Q: What does PBEsol give for D022 TaAl3(1 0 0) in I4/mmm, No. 139 (9.7 Å thick)?
A: The average DOS within approximately ±0.2 eV of the Fermi level is 0.445 states/eV per atom.